We ran MACE-MPA-0+D3(BJ) (machine-learned potential) on the point defect Bi_Ca in CaGe2O5 (space group #55) (1 out of 4) and found that its substitution energy is 4.90 eV.
We ran MACE-MPA-0 (machine-learned potential) on the point defect Pt_Pd (site 2 of 4) in HfPd9Zn2 (space group #123) (1 out of 36) and found that its substitution energy is -0.10 eV.